First-principles data

We ran scalar-relativistic CCSD(T) on an isolated pair of neutral Be and Br atoms (lowest electronic state found, head-on collision, by centre-of-mass energy) (remark: not checked against measurements) and found that its r$_{min}$ at 1000 eV is 0.3262 angstrom and its r$_{min}$ at 3000 eV is 0.1929 angstrom.